Simulation summary

When Se5SnWZn (C2) is calculated with r²SCAN+rVV10, the formation energy is -0.55 eV/atom.
We ran r²SCAN on AgO3Zr (Im-3) and found that its density is 6.54 g/cm³, its energy above competing phases is 94 meV/atom, its cohesive energy is 5.63 eV/atom and its states at Fermi level is 0.42 per eV per atom.
When BaGaTe4Y (Pnma) is calculated with r²SCAN, the theoretical band gap is 1.43 eV.
We ran r²SCAN on Zr3Mo2Co2Si2 (P21/m) and found that its density is 7.39 g/cm³, its energy above competing phases is 148 meV/atom, its cohesive energy is 5.68 eV/atom and its states at Fermi level is 0.49 per eV per atom.
We ran r²SCAN on Mo6NbS8 (R-3) and found that its shear modulus is 52 GPa and its Young's modulus is 133 GPa.
When the (001) surface plane of Cd12Na2S15 (P1) is calculated with r²SCAN+rVV10, the surface energy is 0.26 J/m2.
We ran r²SCAN on BaO3Tc (Pm-3m) and found that its density is 7.14 g/cm³ and its cohesive energy is 5.78 eV/atom.
When sodium orthotitanate (Na4TiO4) (P-1) is calculated with r²SCANh, the theoretical band gap is 4.80 eV.
We ran r²SCAN on the (021) surface plane of Ag4F4K3N4NaO12 (Pm) and found that its surface energy is 0.24 J/m2.
When In2O5Sn (P-1) is calculated with r²SCAN+rVV10, the volume is 12.3 Å³/atom.
We ran r²SCAN+rVV10 on S5Ta2 (Pm) and found that its volume is 19.6 Å³/atom.
We ran HSE06 fit to orders on dysprosium ferrite (DyFeO3) (R3c) (transition: Néel) and found that its mean-field Néel temperature by the fit to orders in HSE06 is 744 K, its Curie-Weiss temperature by the fit to orders in HSE06 is -792 K, its magnon bandwidth by the fit to orders in HSE06 is 77 meV and its magnon speed by the fit to orders in HSE06 is 26.2 km/s.